Computed values

Q: What does r2SCAN give for Pb on Zr's site in monoclinic ZrO2 (P21/c) (charge -2) (remark: such values missed their lab check, which had only other elements)?
A: The initial-state Zr 3d binding-energy shift from the perfect crystal (one atom 3.4 Å from the defect's centre) is -0.47 eV, the initial-state Zr 3d binding-energy shift from the perfect crystal (mean over 2 atoms 3.5 Å from the defect's centre, the lower in value of 2 sorts there) is -0.45 eV, the initial-state Zr 3d binding-energy shift from the perfect crystal (mean over 2 atoms 3.5 Å from the defect's centre, the higher in value of 2 sorts there) is -0.33 eV, the initial-state Zr 3d binding-energy shift from the perfect crystal (mean over 2 atoms 3.6 Å from the defect's centre) is -0.38 eV and the initial-state Zr 3d binding-energy shift from the perfect crystal (one atom 4.0 Å from the defect's centre) is -0.51 eV.

Task: estimate the r2SCAN result for fluorine replacing oxygen ($\mathrm{F_{O}}$) in ordered Hf$_{0.5}$Zr$_{0.5}$O$_{2}$ (Pc) (polar o-phase, (001) planes stacked Hf/Zr/Hf/Zr, q = -1, O site with 2 × d(Zr–O) of 2.03–2.16 Å and 1 × d(Hf–O) of 2.13 Å) (remark: such values missed their lab check, which had only other elements).
Answer: initial-state Zr 3d binding-energy shift from the perfect crystal (one atom 2.2 Å from the defect's centre, the lower in value of 2 sorts there) -0.80 eV, initial-state Zr 3d binding-energy shift from the perfect crystal (one atom 2.2 Å from the defect's centre, the higher in value of 2 sorts there) -0.02 eV, initial-state Hf 4f binding-energy shift from the perfect crystal (one atom 2.3 Å from the defect's centre) 0.18 eV, initial-state Hf 4f binding-energy shift from the perfect crystal (one atom 3.3 Å from the defect's centre) -0.17 eV, initial-state Hf 4f binding-energy shift from the perfect crystal (one atom 4.8 Å from the defect's centre) -0.55 eV and initial-state Zr 3d binding-energy shift from the perfect crystal (one atom 4.9 Å from the defect's centre) -0.29 eV